Computed values

Task: estimate the r2SCAN on r2SCAN+rVV10 geometries result for a freestanding Hf0.5Zr0.5O2 membrane with (101) faces and 12 cation layers, derived from the polar oIII polymorph (Pca2_1) (polar axis c, Hf and Zr in alternate planes, 1×2 cell, with 1 × (O²⁻ added on the positive face and O²⁻ taken off on the negative face) per 74 Å² cell) (remark: not checked against measurements; the bare film is only metastable).
Answer: energy change from the bare film (per pair of charges put on the faces, negative if favorable) -2.220 eV